{"formula": "6H-BaFeO3", "xc": "r2SCAN+rVV10", "mean density of states in a window of roughly ±0.4 eV centred on E_F [states/eV per atom]": 0.233, "spin polarization P close to the Fermi level [%]": -90.65, "maximum spin magnetic moment on a single atom [μB]": 3.766}
{"formula": "Au1 Ni1 Pd1 Ti1", "sg": "I-4m2", "xc": "PET-OMat-S (machine-learned potential)", "C44 [GPa]": 85.79, "Poisson's ratio (Voigt–Reuss–Hill average)": 0.343, "longitudinal acoustic velocity (polycrystalline average) [km s⁻¹]": 4.682, "S-wave velocity of the polycrystalline material [km s⁻¹]": 2.289, "θ_D from elastic constants [K]": 312.7}
{"formula": "TaW2Mo8", "sg": "C2/m", "xc": "MACE-MPA-0 (machine-learned potential)", "volume per atom [Å³/atom]": 16.0}
{"formula": "Ge1 Li2 O5 V1", "sg": "P4/nmm", "case": "magnesium substitutional on lithium, 25% Mg", "xc": "r2SCAN", "a [Å]": 6.588, "c-axis lattice parameter [Å]": 4.504, "avg. dopant–NN distance (4 neighbors) [Å]": 2.043, "ΔV_atom/V_atom [%]": 2.381}
{"formula": "Hf2 In1 N1", "sg": "P63/mmc", "xc": "HSE06", "mean density of states in a window of roughly ±0.4 eV centred on E_F [states/eV per atom]": 0.286}
{"formula": "Nb2 Pt1 S8 Sn1", "case": "neutral platinum-on-niobium antisite defect (site 2 of 2) in a sheet, 36-atom cell", "xc": "HSE06", "remark": "doubtful", "WF [eV]": 5.83}
{"formula": "F3 In1 Mn1", "sg": "Ama2", "xc": "PBEsol", "remark": "not the ground state; doubtful: it relaxed to a cell whose proportions differ from the given one's by over 8%", "min. optical phonon freq. at Γ (imag. as negative) [cm-1]": 18.08}
{"formula": "ordered Zr0.5Ti1.5CSe", "sg": "P3m1", "case": "neutral selenium-on-titanium antisite defect (site 1 of 3), 32-atom cell, from the pure elements", "xc": "r2SCAN", "formation enthalpy [eV]": 6.04}